DFT results

Compound  Case  Functional  Remark  Mean ICOHP of the intact back bonds to Si before the modification (lifted surface Ti bonded to 3 I of the added atoms) [eV]  Mean ICOHP of the intact back bonds to Si after the modification (lifted surface Ti bonded to 3 I of the added atoms) [eV]
rearranged bare C54-TiSi2(001) carrying 11.5 adsorbed I per nm²  cell area 1.57 nm²  r2SCAN+rVV10  a rebuilt layer, which a real surface needn't reach; from a provisional projection  -2.12  -2.40